compound, functional, remark, log_10 K (25 °C), standard Gibbs free energy of reaction at 25 °C [kJ/mol]
aqueous equilibrium [Zr(OH)2(H2O)6]²⁺ + Cl⁻ + H⁺ ⇌ [ZrCl(OH)(H2O)6]²⁺ + H2O, ωB97M-V/SMD//B3LYP-D4 with no outer waters and a literature proton hydration energy, "not checked against measurements, and ωB97M-V/SMD's mean absolute error on binding constants is 8.1 log units", 4.4, -25.2